Calculated properties

We ran HSE06 hybrid DFT on an interstitial N2 molecule in amorphous InGaZnO4 of low density (5.53 g/cm³) (at a site beside a void where it rests at charge 0 as an N2 molecule, with N bonded to no metal, and N bonded to no metal, Fermi level at the conduction band minimum, against N2 gas) (remark: a learned potential made the glass; not checked against measurements; without dispersion; one site in one model) and found that its formation energy (charge 0) is 0.63 eV. We ran rev-vdW-DF2 on SiH₃SiH₂ on N(CH₃)₂-precovered Mo(110) (4.5 N(CH₃)₂/nm²) (1.12 nm² cell) (remark: this method missed its lab check on clean surfaces; the layer rearranges into a higher form than its reference, and a lower one may exist; an adsorbed state may be short-lived) and found that its formation energy (against SiH4(g) and H2(g)) is -1.32 eV and its change in adsorption energy from the clean surface (positive if weaker) is 0.93 eV. We ran RPBE//rev-vdW-DF2 on atomic O on CH₂CHCHCH₂-precovered Ru(0001) (2.0 CH₂CHCHCH₂/nm²) (1.02 nm² cell) (remark: the same calculation in rev-vdW-DF2 missed its lab check on clean surfaces) and found that its formation energy (against H2O(g) and H2(g)) is -0.13 eV and its change in adsorption energy from the clean surface (positive if weaker) is 0.05 eV. We ran rev-vdW-DF2 on adsorbed CCHCHCHCO on Rh(111) (remark: this method missed its lab check) and found that its formation energy (against CH4(g), H2O(g) and H2(g)) is 5.01 eV. We ran optB88-vdW//rev-vdW-DF2 on cyclo-CH₂CH₂CHCHCH adsorbed on the Al/Rh-terminated RhAl(110) surface (remark: the same calculation in rev-vdW-DF2 missed its lab check) and found that its formation energy (against CH4(g) and H2(g)) is 4.30 eV. When H_i near the Al₂O₃/GaN(0001) interface (0.6 Å into the amorphous Al2O3 from interface 1, the Ga face, (0001), of GaN against Al2O3, bonded to 1 O at charge +1, bonded to 1 Al at charge -1, Fermi level at the VBM of GaN, against H2 molecules) is calculated with HISS (remark: one site in one model; its depth differs with its charge; not checked against measurements), the formation energy (charge +1) is -2.62 eV and the formation energy (charge -1) is 4.25 eV. We ran rev-vdW-DF2 on SiHCl adsorption on Ni-terminated δ-Ni₂Si(100), axes ordered b < a < c (remark: this method missed its lab check) and found that its formation energy (against SiH4(g), HCl(g) and H2(g)) is -2.15 eV. When MoNCl₄ on Mo/N-terminated β-Mo₂N(001) is calculated with rev-vdW-DF2 (remark: this method missed its lab check; some starts fell apart, so it may be short-lived), the formation energy (against Mo(s), HCl(g), NH3(g) and H2(g)) is -5.92 eV. We ran optB88-vdW//rev-vdW-DF2 on SiH₂I surface species on a TaSi₂(101̄2) slab with silicon termination (remark: the same calculation in rev-vdW-DF2 missed its lab check) and found that its formation energy (against SiH4(g), HI(g) and H2(g)) is -1.74 eV. When SiSiSi adsorbed on Ir(211) is calculated with RPBE//rev-vdW-DF2 (remark: the same calculation in rev-vdW-DF2 missed its lab check; an adsorbate's atoms are at most weakly bonded to each other), the formation energy (against SiH4(g) and H2(g)) is -5.40 eV. When Ti(C₆H₆)* on N/Ti-terminated TiN(100) is calculated with rev-vdW-DF2 (remark: this method missed its lab check), the formation energy (against Ti(s), CH4(g) and H2(g)) is 6.15 eV. We ran r2SCAN meta-GGA on interstitial H near the a-HfO₂/a-InGa₃Zn₂O₈ interface (0.9 Å into the amorphous InGa3Zn2O8 from interface 1, bonded to 1 O at charge +1, bonded to 1 O at charge -1, Fermi level at the VBM of amorphous InGa3Zn2O8, against H2 molecules) (remark: one site in one model; not checked against measurements) and found that its formation energy (charge +1) is -2.69 eV. We ran r²SCAN+rVV10//rev-vdW-DF2 on SiF2CH3 adsorbed on Si-terminated Mo3Si(110) (remark: the same calculation in rev-vdW-DF2 missed its lab check) and found that its formation energy (against CH4(g), SiH4(g), HF(g) and H2(g)) is -3.15 eV. When the F-for-O substitution in amorphous In-Zn oxide with 5 In to every 1 Zn (at an O site originally bonded to In at 2.09 Å, In at 2.10 Å, In at 2.16 Å, Fermi level at the conduction band minimum, against ½F2 and ½O2) is calculated with HSE06 (relaxed in HSE06) (remark: a learned potential made the glass; not checked against measurements; one site in one model; may include the glass's own relaxation), the formation energy (charge +1) is -1.28 eV. We ran RPBE//rev-vdW-DF2 on surface-bound CHCC on silicon-terminated tetragonal MoSi₂(112) (remark: the same calculation in rev-vdW-DF2 missed its lab check) and found that its formation energy (against CH4(g) and H2(g)) is 4.82 eV. We ran r²SCAN+rVV10//rev-vdW-DF2 on surface-bound CHCCHC on aluminum-terminated θ-CuAl₂(001) (remark: the same calculation in rev-vdW-DF2 missed its lab check; the surface itself rearranges) and found that its formation energy (against CH4(g) and H2(g)) is 6.53 eV.